Computed values

- Li2RuSi (P4/nmm): DFT (r2SCAN) min. plasma freq. over all directions 1.20 eV, highest Drude plasma frequency along any direction 3.88 eV, square root of the Fermi-surface average of v_F² 4.50 10⁵ m/s, ρλ product 23.8 10⁻¹⁶ Ω m², best-axis ρλ product 17.1 10⁻¹⁶ Ω m², ρ × λ (worst-case axis) 105.6 10⁻¹⁶ Ω m²
- Hg2Rb (Imma): DFT (r2SCAN) min. plasma freq. over all directions 3.03 eV, highest Drude plasma frequency along any direction 3.81 eV, square root of the Fermi-surface average of v_F² 5.43 10⁵ m/s, ρλ product 23.5 10⁻¹⁶ Ω m², best-axis ρλ product 19.9 10⁻¹⁶ Ω m², ρ × λ (worst-case axis) 29.5 10⁻¹⁶ Ω m²
- In2Pd4S (P4/mmm): DFT (r2SCAN) min. plasma freq. over all directions 3.43 eV, highest Drude plasma frequency along any direction 4.15 eV, square root of the Fermi-surface average of v_F² 6.28 10⁵ m/s, ρλ product 21.2 10⁻¹⁶ Ω m², best-axis ρλ product 19.6 10⁻¹⁶ Ω m², ρ × λ (worst-case axis) 25.4 10⁻¹⁶ Ω m²
- Ta2CAs (P6_3/mmc): DFT (r2SCAN) min. plasma freq. over all directions 5.23 eV, highest Drude plasma frequency along any direction 6.07 eV, square root of the Fermi-surface average of v_F² 7.73 10⁵ m/s, ρλ product 12.8 10⁻¹⁶ Ω m², best-axis ρλ product 11.2 10⁻¹⁶ Ω m², ρ × λ (worst-case axis) 13.7 10⁻¹⁶ Ω m²
- Ga2Pd3Sr (P6/mmm): DFT (r2SCAN) min. plasma freq. over all directions 2.39 eV, highest Drude plasma frequency along any direction 7.74 eV, square root of the Fermi-surface average of v_F² 9.47 10⁵ m/s, ρλ product 22.0 10⁻¹⁶ Ω m², best-axis ρλ product 9.5 10⁻¹⁶ Ω m², ρ × λ (worst-case axis) 64.7 10⁻¹⁶ Ω m²
- Lu3NiGa3Ge2 (P-62m): DFT (r2SCAN) min. plasma freq. over all directions 3.53 eV, highest Drude plasma frequency along any direction 3.77 eV, square root of the Fermi-surface average of v_F² 4.78 10⁵ m/s, ρλ product 18.8 10⁻¹⁶ Ω m², best-axis ρλ product 18.2 10⁻¹⁶ Ω m², ρ × λ (worst-case axis) 20.1 10⁻¹⁶ Ω m²
- Ga4CoV6 (P4/mmm): DFT (r2SCAN) min. plasma freq. over all directions 2.81 eV, highest Drude plasma frequency along any direction 3.61 eV, square root of the Fermi-surface average of v_F² 2.69 10⁵ m/s, ρλ product 12.7 10⁻¹⁶ Ω m², best-axis ρλ product 11.0 10⁻¹⁶ Ω m², ρ × λ (worst-case axis) 18.0 10⁻¹⁶ Ω m²
- BiCa3F4 (P4/mmm): r²SCAN+rVV10 min. plasma freq. over all directions 0.06 eV, highest Drude plasma frequency along any direction 5.17 eV, square root of the Fermi-surface average of v_F² 12.77 10⁵ m/s, ρλ product 35.2 10⁻¹⁶ Ω m², best-axis ρλ product 23.5 10⁻¹⁶ Ω m², current spin polarization (I_maj − I_min)/(I_maj + I_min) 0.0 %
- Nb2N (Pnnm): DFT (r2SCAN) min. plasma freq. over all directions 4.72 eV, highest Drude plasma frequency along any direction 5.91 eV, square root of the Fermi-surface average of v_F² 5.52 10⁵ m/s, ρλ product 10.5 10⁻¹⁶ Ω m², best-axis ρλ product 8.9 10⁻¹⁶ Ω m², ρ × λ (worst-case axis) 11.8 10⁻¹⁶ Ω m²
- Nb2Se (P4/nmm): DFT (r2SCAN) min. plasma freq. over all directions 1.60 eV, highest Drude plasma frequency along any direction 3.30 eV, square root of the Fermi-surface average of v_F² 3.12 10⁵ m/s, ρλ product 21.6 10⁻¹⁶ Ω m², best-axis ρλ product 16.4 10⁻¹⁶ Ω m², ρ × λ (worst-case axis) 58.2 10⁻¹⁶ Ω m²
- BaTc4P2 (Cmmm): DFT (r2SCAN) min. plasma freq. over all directions 2.68 eV, highest Drude plasma frequency along any direction 4.83 eV, square root of the Fermi-surface average of v_F² 3.66 10⁵ m/s, ρλ product 14.0 10⁻¹⁶ Ω m², best-axis ρλ product 9.1 10⁻¹⁶ Ω m², ρ × λ (worst-case axis) 26.0 10⁻¹⁶ Ω m²
- Th2Al (I4/mcm): DFT (r2SCAN) min. plasma freq. over all directions 3.48 eV, highest Drude plasma frequency along any direction 4.83 eV, square root of the Fermi-surface average of v_F² 4.13 10⁵ m/s, ρλ product 13.9 10⁻¹⁶ Ω m², best-axis ρλ product 9.6 10⁻¹⁶ Ω m², ρ × λ (worst-case axis) 17.9 10⁻¹⁶ Ω m²
- SnIn4 (R-3m): r²SCAN+rVV10 min. plasma freq. over all directions 8.02 eV, highest Drude plasma frequency along any direction 8.27 eV, square root of the Fermi-surface average of v_F² 12.17 10⁵ m/s, ρλ product 9.6 10⁻¹⁶ Ω m², best-axis ρλ product 9.0 10⁻¹⁶ Ω m², ρ × λ (worst-case axis) 10.8 10⁻¹⁶ Ω m²
- Li4ZnAl3 (R3m): DFT (r2SCAN) min. plasma freq. over all directions 5.24 eV, highest Drude plasma frequency along any direction 5.27 eV, square root of the Fermi-surface average of v_F² 9.57 10⁵ m/s, ρλ product 17.8 10⁻¹⁶ Ω m², best-axis ρλ product 17.6 10⁻¹⁶ Ω m², ρ × λ (worst-case axis) 18.1 10⁻¹⁶ Ω m²
- RhZr2 (P6_222): DFT-PBEsol min. plasma freq. over all directions 1.63 eV, highest Drude plasma frequency along any direction 2.01 eV, square root of the Fermi-surface average of v_F² 1.48 10⁵ m/s, ρλ product 25.6 10⁻¹⁶ Ω m², best-axis ρλ product 20.1 10⁻¹⁶ Ω m², ρ × λ (worst-case axis) 29.7 10⁻¹⁶ Ω m²
- IrCaAs (P2_13): DFT (r2SCAN) min. plasma freq. over all directions 2.67 eV, highest Drude plasma frequency along any direction 2.67 eV, square root of the Fermi-surface average of v_F² 5.42 10⁵ m/s, ρλ product 37.4 10⁻¹⁶ Ω m², best-axis ρλ product 37.4 10⁻¹⁶ Ω m², ρ × λ (worst-case axis) 37.4 10⁻¹⁶ Ω m²
- LiMgHfH5 (P3m1): DFT (r2SCAN) min. plasma freq. over all directions 0.37 eV, highest Drude plasma frequency along any direction 4.44 eV, square root of the Fermi-surface average of v_F² 7.44 10⁵ m/s, ρλ product 27.8 10⁻¹⁶ Ω m², best-axis ρλ product 18.6 10⁻¹⁶ Ω m², current spin polarization (I_maj − I_min)/(I_maj + I_min) 0.0 %
- MgNi3Be2 (P4/mmm): DFT (r2SCAN) min. plasma freq. over all directions 5.91 eV, highest Drude plasma frequency along any direction 6.59 eV, square root of the Fermi-surface average of v_F² 7.73 10⁵ m/s, ρλ product 10.5 10⁻¹⁶ Ω m², best-axis ρλ product 8.6 10⁻¹⁶ Ω m², ρ × λ (worst-case axis) 11.8 10⁻¹⁶ Ω m²
- MoNaN2 (P6_3/mmc): DFT-PBE min. plasma freq. over all directions 2.48 eV, highest Drude plasma frequency along any direction 4.37 eV, square root of the Fermi-surface average of v_F² 2.89 10⁵ m/s, ρλ product 10.1 10⁻¹⁶ Ω m², best-axis ρλ product 7.9 10⁻¹⁶ Ω m², ρ × λ (worst-case axis) 22.4 10⁻¹⁶ Ω m²
- CdAu2Cs2 (Immm): DFT (r2SCAN) min. plasma freq. over all directions 1.83 eV, highest Drude plasma frequency along any direction 4.71 eV, square root of the Fermi-surface average of v_F² 6.54 10⁵ m/s, ρλ product 23.1 10⁻¹⁶ Ω m², best-axis ρλ product 17.8 10⁻¹⁶ Ω m², ρ × λ (worst-case axis) 57.5 10⁻¹⁶ Ω m²
- tetragonal TiH2: DFT (r2SCAN) min. plasma freq. over all directions 3.22 eV, highest Drude plasma frequency along any direction 3.40 eV, square root of the Fermi-surface average of v_F² 3.32 10⁵ m/s, ρλ product 15.8 10⁻¹⁶ Ω m², best-axis ρλ product 14.6 10⁻¹⁶ Ω m², ρ × λ (worst-case axis) 16.4 10⁻¹⁶ Ω m²